Computed values

| formula | system | method | remark | local density of states at the Fermi energy in cation plane 1 [per eV per cation] | local density of states at the Fermi energy in cation plane 2 [per eV per cation] | local density of states at the Fermi energy in cation plane 3 [per eV per cation] | local density of states at the Fermi energy in cation plane 4 [per eV per cation] | local density of states at the Fermi energy in cation plane 5 [per eV per cation] | local density of states at the Fermi energy in cation plane 6 [per eV per cation] |
|---|---|---|---|---|---|---|---|---|---|
| (0001)-oriented wurtzite Al0.67Sc0.33N between short-circuited titanium-terminated TiN(111) electrodes | 8 cation planes thick, ordered alloy with zigzag chains of the rarer cation, rock-salt TiN strained to fit the film, abrupt single-domain model, with 1/3 H added for each outermost cation at its top interface, polarized away from the top interface, planes counted from the interface that the polarization points away from | r²SCAN+rVV10 | not checked against measurements; the electrode is strained by up to 5.6% | 0.038 | 0.0051 | 0.00048 | 7.8e-05 | 0.00020 | 0.00096 |